DFT results

[r2SCAN meta-GGA] monoclinic Ca2ZnNSb [P21/m, No. 11], (100) plane strained biaxially by +0.5%: ΔE vs. the undeformed cell = 0.337 meV per atom, average in-plane stress (tensile positive) = 0.562 GPa
[optB88-vdW] cubic Si (silicon) [Pm-3m, No. 221], (001) plane strained biaxially by +1.5% (remark: doubtful: the k-mesh, or the interpolation on it, may be too coarse): ΔE vs. the undeformed cell = 5.406 meV per atom, average in-plane stress (tensile positive) = 2.973 GPa
[PET-OMat-S (machine-learned potential)] trigonal KNaPH [P3m1, No. 156], uniaxially strained by -1.5% along [11-20]: ΔE vs. the undeformed cell = 0.489 meV per atom, uniaxial stress (+ tensile, − compressive) = -0.457 GPa
[r2SCAN meta-GGA] tetragonal USiS [P4/nmm, No. 129], (001) plane strained biaxially by +0.8% (remark: doubtful): ΔE vs. the undeformed cell = 1.741 meV per atom, average in-plane stress (tensile positive) = 1.827 GPa
[r2SCAN+D3(BJ)-ATM] tetragonal ZrTaRu2 [P4/mmm, No. 123], uniaxially strained by +2.4% along [100] (remark: doubtful): ΔE vs. the undeformed cell = 6.348 meV per atom
[r2SCAN+D3(BJ)-ATM] triclinic C4H20Cl6Ir2O6 [P-1, No. 2], (001) plane strained biaxially by +1.6%, remaining dimensions unchanged: ΔE vs. the undeformed cell = 0.549 meV per atom, average in-plane stress (tensile positive) = 0.472 GPa
[PET-OMat-S+D3(BJ) (machine-learned potential)] pyrite-type zinc peroxide, uniaxially strained by +2% along [110]: ΔE vs. the undeformed cell = 1.792 meV per atom, uniaxial stress (+ tensile, − compressive) = 2.944 GPa
[DFT (PBEsol)] Y2ScAlN4 [C2/m], -1% uniaxial strain along [010]: ΔE vs. the undeformed cell = 1.136 meV per atom, uniaxial stress (+ tensile, − compressive) = -3.003 GPa